Computed values

## m-HfO2 (111) slab in vacuum (P21/c, 5 cation layers), under -3% biaxial strain, clean surfaces
r2SCAN+rVV10 results
remark: this method missed its lab check
interlayer relaxation between cation layers 1 and 2 relative to the bulk (numbered from the surface, averaged over both faces): 0.4 %
interlayer relaxation between cation layers 2 and 3 relative to the bulk (numbered from the surface, averaged over both faces): 1.4 %